zinc-blende GaAs in F-43m, interstitial N, net spin 1 μB at charge 0 and 0 μB at charge -1 by r2SCAN (remark: this method missed its lab check) -> (0/−) CTL above the VBM 0.71 eV, (0/−) CTL below the CBM 0.25 eV
bare Al(111), O atom (bonded to C and Si; O-C 1.47 Å, O-Si 1.66 Å) of intact adsorbed Si(OEt)4, coverage 0.91 per nm² by r2SCAN ΔSCF on r2SCAN+rVV10 geometries (remark: not checked against measurements; the hole is probably overscreened in this small cell) -> core-level O 1s binding-energy shift (relative to O bonded to C and Si in gaseous Si(OEt)4, after adding the adsorbate-free surface's work function) 0.10 eV, final-state (screening) part of the O 1s shift (relative to O bonded to C and Si in gaseous Si(OEt)4, after adding the adsorbate-free surface's work function) -2.31 eV
amorphous SiO2 with 4.1 OH per nm², loss peak (mostly the O-H stretch of weakly hydrogen-bonded OH bonded to Si) in the infrared difference spectrum (after less before, reacting groups only, field normal to the surface, 20 cm-1 line width) of the step O-H* + (O)2MoCl3* → (O)3MoCl2* + HCl (earlier: MoCl5 binds at O-H and loses Cl as HCl, then the grafted group loses Cl as HCl to another O-H), 1.5 nm² cell by r2SCAN+rVV10 (remark: such values missed their lab check in r2SCAN+rVV10; one small patch, and a learned potential made the glass; noisy force constants; the product may have lower forms) -> harmonic wavenumber 3775 cm^-1
the aqueous cleavage of the Si-C bond of SiF3-CH2Cl (a cluster model of a low-k film, as made or after a plasma) by HF, 3 further explicit waters, etchant at 1 mol/L, associative path by PBE0-D3(BJ)/SMD//B3LYP-D4 (remark: this method missed its lab check) -> ΔG‡(25 °C, largest rise from reactants or any earlier minimum) 133.0 kJ mol⁻¹, log10(k_Eyring/s⁻¹) per bond at 25 °C with 1 mol/L etchant -10.5
W(NH2)Br4···NH3 precursor complex on the gas-phase protolysis pathway to W(NH2)2Br3 + HBr, doublet by PW6B95-D3(BJ)//ωB97X-D3(BJ) (remark: not checked against measurements; strong spin-orbit coupling is left out) -> enthalpy minus the summed enthalpies of the isolated reactants, all at 298 K -98.3 kJ mol⁻¹
aqueous Sn-O scission with OH⁻ as the etching species (Sn(OH)3-OSn(OH)3 cluster for SnO2), 4 further explicit waters, etchant at 1 mol/L, hydrolysis by r2SCAN-D4/SMD//B3LYP-D4 (remark: this method missed its lab check; includes the metal's uptake of water; the metal may hold too few waters; forms with a further bridge, which can be much lower, were left out) -> G_rel of the reactant complex (RC) at 25 °C, with the infinitely separated reactants set to zero -167.9 kJ mol⁻¹, Gibbs free energy of activation for Sn–O bond cleavage at 25 °C relative to the separated reactants -121.1 kJ mol⁻¹, relative Gibbs energy of the post-reaction complex (25 °C, separated reactants as zero) -148.2 kJ mol⁻¹
cadmium telluride (CdTe), rhenium replacing cadmium, net spin 4 μB at charge +1 and 5 μB at charge 0, in a metastable form at charge +1 by HISS + one-dimensional multiphonon theory with HSE06 coupling (remark: from an extrapolated curve; such values missed their lab check badly, and real capture can be far faster) -> hole trapping cross-section at 300 K, direct multiphonon mechanism, trap charge 0 before capture 5.3e-15 cm²
monoclinic gallium(III) oxide, vacancy-nitrogen pair (V(O)–N(O)), on the O site with 4 Ga neighbours at a mean 2.01 Å and the O site with 3 Ga neighbours at a mean 1.87 Å, net spin 0 μB at charge +3 and 1 μB at charge +2 by HISS (remark: a lower electronic state was found; the pair isn't bound at some charges; the host also self-traps holes; such barriers missed their lab check, and real ones can be far lower) -> classical activation energy for hole capture at charge +2, from the CC diagram 0.34 eV
bare TiN(100), Cl atom (in Cl3Si; bonded to Si; one of 2 alike) of the adsorbed product of the step Si2Cl6 → SiCl3* + SiCl3* (SiCl3 = trichlorosilyl), coverage 0.86 per nm² by r2SCAN ΔSCF on r2SCAN+rVV10 geometries (remark: not checked against measurements; the product may have lower forms) -> Cl 2p3/2 BE shift, initial-state part (adsorbate-free surface WF added, reference: Cl bonded to Si in gas-phase Si2Cl6) -2.10 eV
amorphous GeS2, reaction Ge-S + HCl → Ge-Cl + H-S of one molecule with one Ge-S bond, at one 2.27 Å bond picked as typical, with the attacked Ge bonded to 4 S, and the leaving S to 2 Ge at an angle of 82° to the bond by PBE0-D3(BJ) on r2SCAN+rVV10 geometries (remark: not checked against measurements; a learned potential made the glass) -> pre-reaction complex (PRC) formation energy from the free gas molecule and the empty glass host -0.39 eV
cubic cerium dioxide, manganese replacing cerium by HSE06 -> nearest-neighbor Mn-O distance (charge state +3) 1.59 Å, Mn off-site displacement, q = +3 0.00 Å, nearest-neighbor Mn-O distance (charge state +2) 1.70 Å, Mn off-site displacement, q = +2 0.58 Å, nearest-neighbor Mn-O distance (charge state +1) 1.71 Å, Mn off-site displacement, q = +1 0.00 Å
aqueous conversion of [WO(C2HO4)(C2O4)2(H2O)]⁻ (pentagonal bipyramidal, singlet, ligand bound by 5 carboxyl O, protonated at carboxyl O) to [WO2(C2HO4)(C2H2O4)(C2O4)]⁻ (octahedral, singlet, ligand bound by 4 carboxyl O, protonated at carboxyl O ×3), balanced by liquid water; ligand, in any protonation state: oxalate by r2SCAN-D4/SMD//B3LYP-D4 with no outer waters (remark: not checked against measurements) -> change in standard Gibbs free energy at 25 °C 1.1 kJ mol⁻¹
a bilayer of α-In2Se3-type In2S3 (fourfold side down) on α-In2Se3-type In2S3 (fourfold side up) in AcBbA BcCaB stacking, under a vertical pressure of 1 GPa, sites lettered from the bottom, anions in capitals by r2SCAN+rVV10 (remark: not checked against measurements; a layer's own planes slip at some shifts, so it may keep its form only by symmetry) -> VBM energy at 0.29 of the Γ→M path referenced to the vacuum level above -7.400 eV, proportion of the valence-band-edge state localised in layer 1 from the bottom 100 %, proportion of the valence-band-edge state localised in layer 2 from the bottom 0.00 %, zone-center conduction-band minimum (CBM) measured from the upper-surface vacuum level -6.012 eV, layer-resolved CBM weight (layer 1, numbered bottom to top) 46 %, layer-resolved CBM weight (layer 2, numbered bottom to top) 54 %
gaseous GeOI, name: iodooxogermanium by G0W0@ωB97X-D3(BJ)//ωB97X-D3(BJ) (remark: not checked against measurements) -> BE of occupied level 1 (levels counted from the highest, degeneracies grouped) 9.7 eV, BE of occupied level 2 (levels counted from the highest, degeneracies grouped) 10.3 eV, BE of occupied level 3 (levels counted from the highest, degeneracies grouped) 10.6 eV, BE of occupied level 4 (levels counted from the highest, degeneracies grouped) 11.4 eV, BE of occupied level 5 (levels counted from the highest, degeneracies grouped) 11.6 eV, BE of occupied level 6 (levels counted from the highest, degeneracies grouped) 11.9 eV
the gas-phase dissociative electron attachment e⁻ + MgCpPh → MgPh⁻ + Cp by B2GP-PLYP-D3(BJ)//ωB97X-D3(BJ) (remark: not checked against measurements) -> reaction threshold energy from thermochemistry at 0 K 2.55 eV
ordered Hf0.5Zr0.5O2 in No. 7, iron replacing hafnium, net spin 5 μB at charge +1 and 6 μB at charge 0 by r2SCAN (remark: the same atoms are lower as another defect; the spin is unsure; a lower electronic state was found; from an extrapolated curve; such barriers missed their lab check, and real ones can be far lower) -> Eb (Marcus), electron capture, q = +1 2.17 eV
hydroxylated monoclinic HfO2(001), with 7.6 bridging OH per nm², reaction O-H* + SiH(NMe2)3 → O-SiH(NMe2)2* + HNMe2 (first ligand exchange), 1.06 nm² cell by RPBE//r2SCAN+rVV10 (remark: r2SCAN+rVV10 missed its lab check on barriers; the path ends above the lowest product, and the step's own rise may be far lower) -> overall energy barrier including desorption (largest rise from any state to a subsequent one) 1.29 eV
amorphous Ga-Zn oxide (Ga:Zn = 1:5), Zn atom (with a share of the trapped electrons; neighbours O at 2.02, 2.03 and 2.11 Å; nearest metal Zn at 2.51 Å; 1.54 Å from the defect) at an O vacancy (charge 0; the missing O was bonded to 1 Ga and 3 Zn; nearest metals Zn at 1.5 Å, Zn at 1.6 Å, Zn at 1.6 Å, Ga at 2.6 Å and Zn at 3.2 Å) by r2SCAN (remark: a learned potential made the glass) -> additional s electron count in the atom's sphere compared with its defect-free value 0.06
AlN (P63mc) with Se on 6.25% of the N sites (3.0×10²¹ cm⁻³), periodic array of neutral dopants, at the undoped r2SCAN lattice, no spin-orbit coupling by LAK on r2SCAN geometries (remark: not checked against measurements; the structure may be peculiar to so small a cell) -> calculated majority-channel Se p gap-level centroid, E − E_VBM 0.05 eV, calculated bottom of the majority-spin Se p level in the gap above the valence band edge -0.51 eV, calculated E_top of the majority-spin Se p gap level − E_VBM 0.50 eV, occupied fraction of the majority-spin Se p-derived defect level in the energy gap 100 %, majority-spin Se p gap-level weight on Se 33 %
Al3Pd2 in No. 164 by r2SCAN (remark: not checked against measurements) -> bulk ballistic conductance per unit area along [1-210] at 300 K 0.538 ×10¹⁵ S/m²
Si–Si bond scission by OH⁻ in water for the silicon model cluster Si(SiH3)F2–SiH3, 4 further explicit waters, etchant at 1 mol/L, associative path by ωB97M-V/C-PCM//B3LYP-D4 (remark: this method missed its lab check) -> ΔG‡(25 °C, largest rise from reactants or any earlier minimum) 42.2 kJ mol⁻¹, log10(k_Eyring/s⁻¹) per bond at 25 °C with 1 mol/L etchant 5.4
MgO in Fm-3m, Li on Mg's site next to Li on Mg's site, in its lowest form at each charge by DD-r2SCAN (remark: the supercell may bias an open shell's anisotropy; not checked against measurements) -> lowest (most negative or least positive) strain derivative of the formation energy among defect orientations, (001) biaxial tension, charge state -1, Fermi level at the valence band maximum -18 meV/%, maximum dE_f/dε over defect orientations for biaxial tensile strain in the (001) plane, q = -1, EF at the VBM -15 meV/%, rate of change of the formation energy with uniaxial-stress tensile strain along [110], q = -1, Fermi energy at the valence band edge, lowest value over orientations -38 meV/%, max. dE_f/dε over orientations (uniaxial stress ∥ [110], tensile ε > 0, q = -1, EF = E_VBM) 21 meV/%
aluminum nitride (AlN), titanium-magnesium pair (Ti(Al)–Mg(Al)), in its lowest form at each charge by HSEsol (remark: not checked against measurements) -> lowest principal elastic dipole moment at charge 0 (positive sign: defect expands the lattice) 5.9 eV, second-largest principal component of the elastic dipole tensor for charge state 0 (positive if the defect expands the lattice) 11.3 eV, maximum eigenvalue of the elastic dipole tensor Pij for q = 0 (positive = expansive) 11.3 eV
gaseous SnFI2, name: fluorodiiodotin by binary-encounter-Bethe (BEB) theory on G0W0 levels//ωB97X-D3(BJ) (remark: not checked against measurements) -> electron energy E_max at peak ionization cross section 59 eV
amorphous multicomponent oxide with In, Ga and Zn cations in a mole ratio of 1:3:6, Ga atom (bonded to 4 O; 2.92 Å from the defect) at an O vacancy holding one H (charge -1; as H on metal; the missing O was bonded to 1 Ga and 2 Zn; nearest metals Ga at 1.8 Å, Zn at 1.9 Å, Zn at 2.5 Å, Ga at 2.9 Å and Zn at 3.4 Å) by HSE06 on r2SCAN geometries (remark: such values missed their lab check; a learned potential made the glass; it may ionize in a larger cell; metals trap two of the electrons, and in HSE06 such forms are almost never as stable as charge +1) -> C_Q (e²qQ/h) of ⁷¹Ga 10.9 MHz
Co diffusion along the coincidence interface of Cu(111) with Al-terminated wurtzite AlN(0001), matched at 13:9 surface cells, rotated by 13.9°, AlN strained by -2.2% and -2.2% by PBEsol (remark: the same calculation in r2SCAN missed its lab check; an idealized interface) -> segregation energy from the energetically most favorable site in bulk copper (negative if exothermic) -0.08 eV
second transition state in the aqueous cleavage of the Si-Si bond of Si(OH)3-Si(SiH3)(GeH3)2 (a cluster model of SiGe) by HF, 3 further explicit waters, etchant at 1 mol/L, associative path; at this point: Si-Si breaks by ωB97M-V/SMD//B3LYP-D4 -> Si–Si(leaving group) Wiberg bond index 0.26, net atomic charge of the silicon centre from intrinsic atomic orbitals 1.90 e, charge of the departing Si atom in the intrinsic atomic orbital basis -0.45 e
amorphous oxide of In and Ga in the atomic ratio 2:1, O atom (bonded to 2 In and 2 Ga; 3.95 Å from the defect) at interstitial H (charge +1; as a hydroxyl; nearest metals In at 2.4 Å, In at 2.4 Å, In at 2.7 Å, Ga at 2.7 Å and Ga at 2.9 Å) by LAK on r2SCAN geometries (remark: such values missed their lab check; a learned potential made the glass) -> C_Q (e²qQ/h) of ¹⁷O 2.92 MHz
reaction H2* → 2 H* on Si-terminated Mo5Si3(110) by r2SCAN+rVV10//rev-vdW-DF2 (remark: the same calculation in rev-vdW-DF2 missed its lab check; the path may rise further; probably too high; only an estimate, as no saddle converged) -> transition-state energy relative to the adsorbed reactant 0.11 eV, transition-state level on the energy profile, with the gas-phase reactant as zero 0.06 eV
alpha-quartz GeO2 in P3121, F on O's site next to Y on Ge's site, charge +1, spin 1/2, about C1 symmetry by HSE06 -> total spin population on the F atoms 0.00 electrons, total spin population on the Ge atoms -0.01 electrons, total spin population on the O atoms 1.02 electrons, total spin population on the Y atoms -0.01 electrons
cobalt (Co) in No. 194, in tension along [10-10], other stresses relaxed by PBEsol (remark: past the first instability in PBEsol) -> Cauchy stress at 12.5% tensile strain 26.8 GPa, Cauchy stress at 15% tensile strain 29.0 GPa, Cauchy stress at 17.5% tensile strain 30.2 GPa, Cauchy stress at 20% tensile strain 31.0 GPa, Cauchy stress at 22.5% tensile strain 31.5 GPa, Cauchy stress at 25% tensile strain 31.4 GPa
amorphous multicomponent oxide with In, Ga and Zn cations in a mole ratio of 2:3:1, mean spectrum of 8 random O atoms, defect-free, quenched sample 8, 1 eV broadening, energy scale calibrated to ZnO's measured peak by r2SCAN with half a core hole (remark: not checked against measurements; a learned potential made the glass) -> σ_peak (O K-edge absorption, 1st of 2 peaks) 0.96 Mb, peak absorption cross section at the oxygen K edge (2nd peak out of 2) 0.99 Mb